DFT results

CuPt-ordered InGaSb2 [R3m], +2% biaxial strain in the (0001) plane; PET-OMat-S (machine-learned potential); lowest optical phonon at the zone centre (negative if imaginary): 32.30 cm⁻¹
Ti2W5 [Fmmm]; EAM (force field); lowest optical phonon at the zone centre (negative if imaginary): 36.66 cm⁻¹
Na2ZnSiO4 [C2221]; MACE-MPA-0 (machine-learned potential); lowest optical phonon at the zone centre (negative if imaginary): 44.48 cm⁻¹
BiSbTe3, sheet; GGA-PBE; lowest optical phonon at the zone centre (negative if imaginary): 40.25 cm⁻¹
VZn2Al [P4/mmm]; LDA; lowest optical phonon at the zone centre (negative if imaginary): 167.7 cm⁻¹
Cs3IBr2 [P-6m2]; PBEsol+D3(BJ); lowest optical phonon at the zone centre (negative if imaginary): 37.27 cm⁻¹
alpha-Al$_{2}$S$_{3}$ [P6$_{1}$], +1% equibiaxial strain in (0001); GGA-PBE; lowest optical phonon at the zone centre (negative if imaginary): 58.17 cm⁻¹; mean electronic relative permittivity: 4.851
AuCdGa$_{4}$ [Pmn2$_{1}$]; PET-OMat-S (machine-learned potential); lowest optical phonon at the zone centre (negative if imaginary): 16.69 cm⁻¹
GaSe, 2D sheet, uniaxial strain ε$_{xx}$ = +1%, x ∥ shortest lattice vector; GGA-PBE; lowest optical phonon at the zone centre (negative if imaginary): 55.33 cm⁻¹
PbSnC$_{2}$ [P3m1]; PET-MAD-S 1.6 (machine-learned potential); lowest optical phonon at the zone centre (negative if imaginary): 56.23 cm⁻¹
wurtzite CuI; GGA-PBE; lowest optical phonon at the zone centre (negative if imaginary): 41.31 cm⁻¹
wurtzite ZnSe [P6$_{3}$mc], uniaxial strain ε = -0.5% along [0001]; GGA-PBEsol; lowest optical phonon at the zone centre (negative if imaginary): 50.68 cm⁻¹; mean electronic relative permittivity: 7.304; long-wavelength refractive index (mean over directions): 2.703; vs experiment: unstrained ZnSe (F-43m): electronic permittivity = 5.7, refractive index = 2.42 (mid-infrared)
InN [F$\bar{4}$3m], uniaxial strain ε = +3% along [110]; PET-OMat-S (machine-learned potential); lowest optical phonon at the zone centre (negative if imaginary): 417.3 cm⁻¹
MgTaNbO$_{6}$ [P$\bar{4}$2$_{1}$m]; SevenNet-l3i5+D3(BJ) (machine-learned potential); lowest optical phonon at the zone centre (negative if imaginary): -50.39 cm⁻¹
Y$_{3}$ScIn$_{4}$B$_{4}$N$_{12}$ [P3m1]; GGA-PBEsol; lowest optical phonon at the zone centre (negative if imaginary): 65.67 cm⁻¹
ordered Ge$_{0.25}$Si$_{0.75}$O$_{2}$ [C2], external pressure of 16 GPa; LDA; lowest optical phonon at the zone centre (negative if imaginary): 85.55 cm⁻¹